Simulation summary

Compound; Symmetry; Case; Functional; Remark; Valence band maximum below the vacuum level [eV]
BaCu2P4; No. 70; (010)-oriented surface, 7.5 Å thick film; DFT (PBEsol); -; 3.31
LiCN4H2O; -; silicon on the carbon site in a sheet, site fraction 1/4; r2SCAN meta-GGA; doubtful; 5.41
TaO2; No. 14; (001)-oriented surface, 5.1 Å thick film; r2SCAN meta-GGA; -; 4.88
InCdTiCl6; No. 149; (11-20)-oriented surface, 6.6 Å thick film; HSE06 hybrid DFT; -; 6.42
SrAg2GeS4; No. 31; (110)-oriented surface, 10.6 Å thick film; HSE06 hybrid DFT; -; 5.68
Mg3SnSe4; No. 121; (100)-oriented surface, 6.1 Å thick film; HSE06 hybrid DFT; -; 5.75
RbHgF2Br; P21/m; (010) surface, 7.3 Å film; HSE12s; -; 7.47
K2PtH4; P42/mnm; (100) surface, 8.3 Å film; HISS; -; 5.84
AlSiP3; No. 62; (001)-oriented surface, 12.1 Å thick film; DFT (PBEsol); -; 5.11
Be2SeTe; No. 122; (110)-oriented surface, 9.5 Å thick film; DFT (PBEsol); -; 5.61
TaVMo2O11; No. 160; atomically thin sheet, 1-layer; r²SCAN+D3(BJ); doubtful; 9.11
P2S3; No. 31; atomically thin sheet, 1-layer; DFT-LDA; -; 6.13
ZnSiO3; No. 30; (010)-oriented surface, 14.4 Å thick film; r²SCAN+D3(BJ)-ATM; -; 7.01
Hf2Sn2PtSe10; Cm; sheet, 2 layers; HSE06 hybrid DFT; -; 6.18
MgLa2PtO6; P21/c; (010) surface, 5.6 Å film; r²SCAN+D3(BJ)-ATM; -; 5.37
InGaAsSb; No. 17; (110)-oriented surface, 13.0 Å thick film; DFT (PBEsol); -; 4.68
In6Ga2TeSe7; -; atomically thin sheet; HSE06 hybrid DFT; doubtful; 6.28
W2SnS4Se2; No. 8; atomically thin sheet, 1-layer; r²SCAN+D3(BJ); doubtful; 5.75
Na2HgSnSe4; No. 82; (100)-oriented surface, 6.7 Å thick film; r2SCAN meta-GGA; -; 6.14
InGaSb2; No. 26; (010)-oriented surface, 7.7 Å thick film; DFT (PBEsol); -; 4.51
Ti2TeSe6; No. 12; atomically thin sheet, number of layers: 3; rVV10; -; 5.48
CaO; No. 194; (10-10)-oriented surface, 10.3 Å thick film; HSE06 hybrid DFT; -; 4.81
Mg2Sc2MnS6; -; (110)-oriented film, approximately 10 Å thick, indexed in the ordered unit cell, with Te on the outermost S sites; r2SCAN meta-GGA; -; 5.61
CaI2; -; bromine on the iodine site in a sheet, site fraction 1/24; TM; -; 6.85